DFT results

Crystal & Space group & Theory & Result \\
\hline
triclinic Pb$_{2}$PtSe$_{2}$ & P1 & DFT (r2SCAN) & density ρ 9.65 g/cm^3; E$_{hull}$ (compound itself excluded from the hull) 90 meV per atom; cohesive energy of the solid 3.74 eV/atom \\
β-BiKSe$_{2}$ & - & DFT (r2SCAN) & E$_{form}$ -0.92 eV/atom \\